hybrid DFT (HSE06) run on CaP2N4 (Cc), Mo substitutional on P (site 2 of 2), 1 in 8 (remark: doubtful: two programs disagree under PBEsol) finished: largest local magnetic moment (spin contribution) = 0.484 μB
r2SCAN+rVV10 run on Na2SVO4F3 (P-1), neutral vanadium vacancy (site 1 of 2), 44-atom cell finished: calculated widest band gap in the vicinity of the Fermi level = 0.557 eV, calculated energy of the lowest unoccupied state relative to the highest occupied state = 0.557 eV